DFT results

Crystal  Symmetry  Method  Remark  Formation energy from the elements [eV atom⁻¹]  experiment
Cd<sub>2</sub>Pt<sub>2</sub>VCr  R3m  GGA-PBE  not the ground state  0.1  -
ordered Hf<sub>0.75</sub>Zr<sub>0.25</sub>O<sub>2</sub>  Amm2  DFT-LDA  doubtful: it includes the strain energy of another functional's geometry  -3.9  -
T2-MgAl2C2  P-3m1  GGA-PBE  -  -0.1  -
SnZnCu<sub>2</sub>Se<sub>4</sub>  P4mm  rev-vdW-DF2  -  -0.1  SnZnCu2Se4 (I-4): formation enthalpy -391.91 kJ/mol (298 K, calorimetry from elements)
NbTaSc<sub>2</sub>O<sub>8</sub>  Immm  r²SCAN  -  -3.4  -
InB<sub>2</sub>N<sub>2</sub>P  Cm  PW91  doubtful: it includes the strain energy of another functional's geometry  -0.2  -
ordered Ge<sub>0.5</sub>Si<sub>0.5</sub>C  R3m  MACE-MPA-0 (machine-learned potential)  -  0.3  -
AlScIn<sub>2</sub>O<sub>6</sub>  P4/mmm  GGA-PBEsol  -  -1.9  -
GaPbCu<sub>6</sub>  Pmm2  r²SCAN  doubtful: it includes the strain energy of another functional's geometry  0.1  -
zinc-blende GaP  F-43m  rSCAN  -  -0.5  formation enthalpy -101 kJ/mol
ordered Sn<sub>1.5</sub>Ge<sub>0.5</sub>C  Cm  PET-OMat-S (machine-learned potential)  -  0.7  -
NiLuP  F-43m  GGA-PBE  -  -0.9  -